DFT results

Ca4BiAsO in Cmcm by HSE06 hybrid DFT (remark: doubtful: it includes the strain energy of another functional's geometry) => ΔE_mix vs. I4/mmm Ca4Bi2O and I4/mmm Ca4As2O 17.92 meV per atom